Computed values

According to DFT-r2SCAN, Pd<sub>3</sub>PtAl<sub>4</sub> (R3) has a g(E<sub>F</sub>) of 0.23 per eV per atom.

According to DFT-r2SCAN, Mg<sub>2</sub>Pd<sub>3</sub>In<sub>2</sub> (R-3m) has a g(E<sub>F</sub>) of 0.31 per eV per atom.

At the r²SCAN+rVV10 level, Sr<sub>8</sub>As<sub>2</sub>P<sub>3</sub> (Cmmm) shows a g(E<sub>F</sub>) of 0.19 per eV per atom.

At the DFT-r2SCAN level, ScHf2Si2 (P4/mbm) shows a g(E<sub>F</sub>) of 0.64 per eV per atom.

According to r²SCAN+rVV10, In<sub>2</sub>AmTe<sub>4</sub> (Cccm) has a g(E<sub>F</sub>) of 0.077 per eV per atom.

At the DFT-r2SCAN level, Mn<sub>2</sub>AgZn<sub>9</sub> (P4/mmm) shows a g(E<sub>F</sub>) of 0.29 per eV per atom.

At the DFT-r2SCAN level, Ag<sub>4</sub>ZnGa<sub>5</sub> (C2/m) shows a g(E<sub>F</sub>) of 0.28 per eV per atom.

According to DFT-r2SCAN, YCo<sub>2</sub>GeC (Cmcm) has a g(E<sub>F</sub>) of 0.32 per eV per atom.